With r2SCAN+rVV10, we obtain for Cr2OSI2 in Pmm2 (at 2 GPa) a unit-cell parameter a of 3.532 Å, a unit cell dimension b of 4.388 Å, a c lattice constant of 8.502 Å, a mass per unit volume of 5.114 g cm⁻³, a mean nearest-neighbor separation of 2.351 Å and a distance from chromium to the closest atom in its first coordination shell of 2.149 Å.
Calculations on K₂PdC₂ in P3̄m1, #164 (+1.2% strain applied along the [0001] axis) with rSCAN yield a strain energy Es of 2.305 meV atom⁻¹ and a σ (uniaxial, tension positive) of 2.889 GPa.